Calculated properties

intermetallic NbAl$_{2}$W$_{12}$ (I4/m) / OFR2 (remark: doubtful: it includes the strain energy of another functional's geometry) / energy of mixing from AlW4 and NbW4 in the I4/m structure 19.95 meV/atom